DFT results

One HF molecule in SiO2 (amorphous, low density) (diffusion bottleneck in a single cell, its center 2.9 Å from the closest atom of the guest-free glass, closest contact d(H–O) = 2.25 Å) was studied in r2SCAN on r2SCAN+rVV10 geometries (remark: not checked against measurements; the glass is a bond-switching model; a lower path may be missing), where its permeation activation energy EP (maximum along the most favorable pathway through the glass, measured from the free gas) equals -0.14 eV and its activation energy for diffusion, from the most stable site to the top of the easiest path through the glass equals 0.23 eV.
One H2O molecule in amorphous phosphosilicate with a 1:8 phosphorus-to-silicon atom ratio (represented by Si32P4O74) (at the bottleneck of one simulation cell, within a ring of 9 Si, 2 P and 11 O, centered 1.54 Å from the nearest atom of the unperturbed glass, shortest contact H···O 1.61 Å) was studied in PBE0-D3(BJ) on r2SCAN+rVV10 geometries (remark: not checked against measurements; the glass is a bond-switching model), where its permeation activation energy EP (maximum along the most favorable pathway through the glass, measured from the free gas) equals 0.34 eV and its activation energy for diffusion, from the most stable site to the top of the easiest path through the glass equals 0.80 eV.